Computed values

Formula  Functional  Remark  Reaction barrier referenced to the separately adsorbed reactants [eV]
the reaction CH2CHC(C)O* + O* → CHCHC(C)O* + OH* on Ru(10-15)  optB88-vdW//rev-vdW-DF2  the same calculation in rev-vdW-DF2 missed its lab check  1.80
AlI_ads + H_ads → Al_ads + HI_ads on the (111) surface of molybdenum  RPBE//rev-vdW-DF2  only an estimate, as no saddle converged  2.35
cyclo[CCCH2CH2CHCHCHCH2]_ad + O_ad → cyclo[CCCH2CH2CCHCHCH2]_ad + OH_ad on the (211) surface of Rh  rev-vdW-DF2  this method missed its lab check  1.72
reaction Ir(CH2CHCHCH2)(Cp)* + O* → Ir(CH2CHCHCH2)* + cyclo[CH(O)CHCHCHCH]* on Ir(211)  rev-vdW-DF2  this method missed its lab check; the barrier may be far too high, as the path may not begin at the reactant's lowest pose; DFT didn't follow the whole path  3.68